{"compound": "monoclinic YLuSi2O7", "space_group": "C2", "method": "GGA-PBE", "electron effective mass [m0]": 0.51}